First-principles data

r2SCAN gives Os_{Ta} in Ta (Im-3m, no. 229) a partial charge on osmium from Bader analysis of -1.89 e, a magnetic moment on the Os atom of 0 Bohr magnetons, a trace of the relaxation volume tensor of -5.5 Å3 and a shortest Os-Ta interatomic distance of 2.80 Å.

r2SCAN predicts that Os_{Si} in ZrSi2 (Cmcm, no. 63) (the lowest of the inequivalent sites) has a partial charge on osmium from Bader analysis of -1.14 e, a magnetic moment on the Os atom of 0 Bohr magnetons, a trace of the relaxation volume tensor of 2.3 Å3, a shortest Os-Si interatomic distance of 2.53 Å and a shortest Os-Zr interatomic distance of 2.82 Å.

r2SCAN gives Os diffusion by exchange with a vacancy in Nb2N (P-31m, no. 162) (on Nb's site, paired with a vacancy of Nb) a QTAIM (Bader) net atomic charge of Os at the saddle point of -0.33 e, an Os magnetic moment at the saddle point of 0 Bohr magnetons, a defect relaxation volume in the saddle-point configuration of -5.5 Å3 and a minimum Os-N distance at the transition state of 2.05 Å.

r2SCAN predicts that Os_{i} in Mo2C (Pbcn, no. 60) has a partial charge on osmium from Bader analysis of -0.45 e, a magnetic moment on the Os atom of 0 Bohr magnetons, a trace of the relaxation volume tensor of 17.1 Å3, a shortest Os-C interatomic distance of 2.21 Å and a shortest Os-Mo interatomic distance of 2.29 Å.